Computed values

Tl2NiPtO6 (space group C2/m) by r2SCAN+U -> energy of formation -0.90 eV/atom
C4H2O4N2 (space group P21/c) by r2SCAN+rVV10 -> electrons per atom (filled shells, N 2p) 3.7, band centre from the valence band top (filled shells, N 2p) -5.74 eV